Simulation summary

At the r²SCAN+rVV10//rev-vdW-DF2 level, COOH adsorbed on Rh(211) precovered with 5.6 CO per nm² (1.07 nm² cell) (remark: the same calculation in rev-vdW-DF2 missed its lab check on clean surfaces; the slab's lower magnetic state isn't used) shows a formation energy (against H2O(g), CH4(g) and H2(g)) of 1.17 eV and a change in adsorption energy from the clean surface (positive if weaker) of 0.12 eV. According to RPBE//rev-vdW-DF2, HCO adsorbed on Ru(10-15) precovered with 1.8 (Cp) per nm² (1.69 nm² cell) (remark: the same calculation in rev-vdW-DF2 missed its lab check on clean surfaces) has a formation energy (against CH4(g), H2O(g) and H2(g)) of 1.71 eV. According to HISS, C at the Si site near the interface of nitrided SiO2 over 4H-SiC(11-20) (6.8 Å into the 4H-SiC from interface 1, at a site bonded to 4 C, Fermi level at the VBM of 4H-SiC, against graphite and Si) (remark: one site in one model; not checked against measurements) has a formation energy (charge 0) of 4.09 eV. At the DFT (r2SCAN) level, P vacancy point defect near the junction of GaAs(001) and In0.5Ga0.5P lattice-coherent with it in the plane (3.5 Å into the In0.5Ga0.5P from interface 1, at a site bonded to 2 Ga + 2 In, Fermi level at the VBM of GaAs, against black P) (remark: one site in one model; includes a wider rearrangement of the stack; not converged with the cell's size; not checked against measurements) shows a formation energy (charge -3) of 5.66 eV. According to HISS, a single H substituting for one O in amorphous In–Sn oxide of composition In:Sn = 1:1 (mean over sites, Fermi level at the conduction band minimum, against ½O2 and ½H2) (remark: a learned potential made the glass; not checked against measurements) has a formation energy (charge +1) of 3.28 eV. According to HISS, substitutional aluminum (Al_Ga) near the interface in an amorphous Al2O3-on-InGaZnO4 stack, both layers amorphous (4.0 Å into the amorphous InGaZnO4 from interface 1, at a site bonded to 4 O, Fermi level at the VBM of amorphous InGaZnO4, against fcc Al and α-Ga) (remark: one site in one model; a hybrid's energy for a metal is a doubtful reference; not checked against measurements) has a formation energy (charge 0) of -2.87 eV. At the RPBE//rev-vdW-DF2 level, atomic H adsorbed on Co/Si-terminated CoSi(100) precovered with 6.8 CH3 per nm² (1.17 nm² cell) (remark: the same calculation in rev-vdW-DF2 missed its lab check on clean surfaces) shows a formation energy (against H2(g)) of -0.14 eV and a change in adsorption energy from the clean surface (positive if weaker) of -0.02 eV. At the HISS level, interstitial O near the interface of amorphous HfO2 on amorphous InGaZnO4 (0.8 Å into the amorphous InGaZnO4 from interface 2, bonded to 1 Hf + 1 In + 1 O at charge +1, bonded to 1 Ga + 2 Hf at charge -2, Fermi level at the VBM of amorphous InGaZnO4, against O2 molecules) (remark: one site in one model; includes a wider rearrangement of the stack; not converged with the cell's size; not checked against measurements) shows a formation energy (charge -2) of 6.56 eV. At the r²SCAN+rVV10//rev-vdW-DF2 level, Ir(CH2CH)(C2H4)(acac) on Ir(100) (acac: acetylacetonate) (remark: the same calculation in rev-vdW-DF2 missed its lab check) shows a formation energy (against Ir(s), CH4(g), H2O(g) and H2(g)) of 6.74 eV. At the optB88-vdW//rev-vdW-DF2 level, C2H5 on the Al-terminated (110) surface of Al3Ti precovered with 10.7 C/nm² (1.4 nm² cell) (remark: the same calculation in rev-vdW-DF2 missed its lab check on clean surfaces; the surface itself rearranges; the layer rearranges into a lower form than its reference; the layer has a lower arrangement that the search missed; may include a further rebuilding of the surface) shows a formation energy (against CH4(g) and H2(g)) of 0.13 eV and a change in adsorption energy from the clean surface (positive if weaker) of -0.99 eV. According to r²SCAN+rVV10//rev-vdW-DF2, SiH3 on the Si-terminated tetragonal MoSi2(112) surface at an initial I coverage of 6.5 atoms/nm² (1.24 nm² cell) (remark: the same calculation in rev-vdW-DF2 missed its lab check on clean surfaces; the surface itself rearranges; the layer has a lower arrangement that the search missed) has a formation energy (against SiH4(g) and H2(g)) of -0.01 eV and a change in adsorption energy from the clean surface (positive if weaker) of 0.85 eV. According to optB88-vdW//rev-vdW-DF2, SiCH3* on NiSi(010) (Ni/Si termination, cell with b < a < c) (remark: the same calculation in rev-vdW-DF2 missed its lab check) has a formation energy (against CH4(g), SiH4(g) and H2(g)) of -0.64 eV.